Calculated properties

Within optB88-vdW//rev-vdW-DF2, CHCCCHCO(ads) → CHCCCHC(ads) + O(ads) on the Ir(100) surface (remark: not checked against measurements) is found to have a reaction energy (each species adsorbed separately) of 0.34 eV.
the step N2H4* → NH2NH* + H* on TMM-precovered Ru(0001) (2.9 TMM/nm²) (1.02 nm² cell, tmm: trimethylenemethane) was studied in RPBE//rev-vdW-DF2 (remark: not checked against measurements), where its reaction energy (each species adsorbed separately) equals -0.47 eV.
BH3* → BH2* + H* on Rh(111) with 2.5 Me-amd per nm² (1.57 nm² cell, Me-amd: N,N'-dimethylacetamidinate) was studied in RPBE//rev-vdW-DF2 (remark: not checked against measurements), where its reaction energy (each species adsorbed separately) equals -0.19 eV.